Simulation summary

r2SCAN meta-GGA gives CaZrGeO5 [C2/c] a Γ-point frequency of the computational cell's topmost phonon branch of 856.6 cm⁻¹.
r2SCAN meta-GGA predicts that Sc3AgGa2 [P4/mmm] has a minimum optical phonon frequency ω_min at the Γ point (imaginary modes negative) of 85.46 cm⁻¹.
r2SCAN meta-GGA predicts that Ba2ScAgO4 [P4/mmm] has a conduction-band effective mass of 1.56 m_e.
SOGGA predicts that rutile GeO2 [P4_2/mnm] (+3.6% shear strain between [001] and [100]) has a strain energy of 5.445 meV per atom and a shear component of the stress tensor of 5.156 GPa.